Computed values

At the PBEsol on HSE06 geometries level, a vacancy–titanium defect pair (V_{O}–Ti_{Hf}) in ferroelectric orthorhombic HfO₂ (charge -2, spin 1, on the O site with 4 Hf at a mean 2.18 Å, about C1 symmetry, nucleus: Hf with 6 O at 2.06 to 2.32 Å, 3.32 Å from the atom with the most spin) (remark: hardly checked against measurements for such a metal; the electron may be partly the host's own; the isotropic part lacks core polarization) shows a ¹⁷⁷Hf isotropic hyperfine parameter a_iso of -5.14 MHz and an axial part (A∥ − A_iso)/2 of the ¹⁷⁷Hf hyperfine tensor of 0.66 MHz.